First-principles data

Crystal & Symmetry & Method & Result \\
\hline
Cs2AgPuBr6 & P-3m1 & HSE06 hybrid DFT & computed minimum direct band gap 3.32 eV \\
C$_{10}$H$_{10}$CoN$_{4}$O$_{4}$ & #14 & r2SCAN+rVV10 & nearest-neighbour bond length d(C–H) 1.08 angstrom; nearest-neighbour bond length d(C–O) 1.26 angstrom; nearest-neighbour bond length d(C–N) 1.32 angstrom; nearest-neighbour bond length d(Co–O) 2.09 angstrom \\
Au$_{3}$Pd$_{2}$Mn & #70 & r2SCAN meta-GGA & density of electronic states at ε$_{F}$ 0.32 per eV per atom \\
Ga$_{2}$Mn$_{2}$Se$_{5}$ & #164 & r2SCAN+rVV10 & electron density-of-states effective mass 0.17 m₀; effective DOS N$_{c}$ (T = 300 K) 1.8e+18 per cm³; energy offset of the next same-spin conduction band 0.45 eV; m$_{h}$ 0.74 m₀; m$_{h}$* (DOS) 1.4 m₀; effective density of states at the valence band edge at 300 K 4.4e+19 per cm³ \\